Q: What does hybrid DFT (HSE06) give for neutral Vac_N (site 3 of 3) in C₃Hf₅N₃Ti [P3m1, no. 156] (36-atom supercell, referenced to the pure elements) (remark: doubtful: it includes the strain energy of another functional's geometry)?
A: The formation energy E_f is 3.26 eV.

Q: What does DFT (r2SCAN) give for the (001) facet of zinc tungstate [P2₁/c, no. 14] (10.3 Å slab)?
A: The average nearest-neighbor distance is 1.840 angstrom, the film thickness t from the outermost nuclear positions is 9.723 angstrom and the smallest interatomic separation is 1.757 angstrom.

Q: What does DFT (PBEsol) give for neutral Sn_Zn (site 2 of 2) in Ag₆SnZn₆ [C2/m, no. 12] (26-atom supercell, referenced to the pure elements)?
A: The formation energy E_f is 0.81 eV.

Q: What does r²SCAN+rVV10 give for TiSnPtS6 [Cm]?
A: The lattice parameter a is 13.28 angstrom, the lattice constant b is 3.541 angstrom, the lattice constant c is 8.174 angstrom, the ρ is 4.976 g/cm^3, the average nearest-neighbor distance is 2.416 angstrom and the ∠(a, c) of the conventional cell is 105.8 degrees.

Q: What does GW (G0W0 from r²SCAN) give for BrHIK [Pm, no. 6]?
A: The computed maximum gap around the Fermi energy is 6.275 eV and the computed occupied-unoccupied gap is 6.275 eV.

Q: What does r²SCAN+D3(BJ) give for S_Se (next to 2 Mo and 1 Ta) in MoSe₄Ta [Pmma, no. 51] (on 1 of 16 sublattice sites)?
A: The density of states within about 0.4 eV of the Fermi energy is 0.508 states/eV per atom.

Q: What does PBEsol+DMFT give for B₄Ti₃ [Immm, no. 71]?
A: The long-time d-shell moment in the paramagnet (maximum over sites) is 0.085 μB and the largest instantaneous d-shell magnetic moment is 1.574 μB.

Q: What does DFT (r2SCAN) give for P_Si in O₈Si₂Sr₃V [P3̄m1, no. 164] (on 1 of 6 sublattice sites)?
A: The maximum local spin moment is 2.492 μB.

Task: estimate the hybrid DFT (HSE06) result for C₂PSc₆Se₃ [P1̄, no. 2].
Answer: density of states within about 0.4 eV of the Fermi energy 0.191 states/eV per atom

Q: What does DFT (LDA) give for Cu₅Pd₄ [Immm, no. 71]?
A: The computed band-gap energy is 0.00 eV.

Task: estimate the HSE03 result for VCo3Ga2 [P4/mmm].
Answer: density of states within about 0.2 eV of the Fermi energy 0.442 states/eV per atom

Task: estimate the rigid-ion Morse (force field) result for Ge₅O₁₂Si [Cm, no. 8].
Answer: B0 40 GPa